Simulation summary

HSE06 gives the Al_Zr defect in monoclinic zirconium(IV) oxide (charge +1, spin 1, about C1 symmetry, nucleus: O with 3 Zr at 2.05 to 2.17 Å, 4.71 Å from the atom with the most spin) (remark: a lower, rearranged state exists) a principal ¹⁷O hyperfine value (smallest in size) of 0.54 MHz, a principal ¹⁷O hyperfine value (middle in size) of 0.69 MHz, a principal ¹⁷O hyperfine value (largest in size) of -16.2 MHz and a core-polarization part of the isotropic ¹⁷O hyperfine coupling of 4.71 MHz.